Computed values

formula, symmetry, theory, result
PbVWO6, C2, r²SCAN+U, average atomic basin volume of lead from Bader analysis 21.6 Å^3; average atomic basin volume of vanadium from Bader analysis 6.9 Å^3; average atomic basin volume of tungsten from Bader analysis 8.6 Å^3; average atomic basin volume of oxygen from Bader analysis 14.3 Å^3
Li2MgNpS4, P2/m, r2SCAN, magnetization M 0.00 μB per atom